Calculated properties

2H-WSe2 (P63/mmc) with P on 1% of the Se sites (3.2×10²⁰ cm⁻³), bulk layered crystal, periodic array of neutral dopants, at the undoped r2SCAN+rVV10 lattice, site symmetry 3m
functional: r2SCAN+rVV10
remark: not checked against measurements
average distance from P to its nearest neighbors: 2.424 Å
P off-center displacement: 0.12 Å
mean radius R1 of the replaced atom's first coordination shell in the dopant-free host: 2.533 Å